crystal  symmetry  theory  V/N [Å³ per atom]
trigonal Li4Mo5N12TaV2  P321  PBEsol  9.2